First-principles data

alpha-quartz silicon(IV) oxide, N_O–Cu_i complex, charge -1, spin 1/2, about C1 symmetry, nucleus: O with 2 Si at 1.59 to 1.65 Å, 3.7 Å from the atom with the most spin by r2SCAN on HSE06 geometries (remark: this charge is never the stable one; in a test radical the isotropic part was over 25% off the all-electron value) => isotropic ¹⁷O hyperfine coupling a -9.47 MHz, axial ¹⁷O hyperfine coupling b (A∥ = a + 2b) -1.39 MHz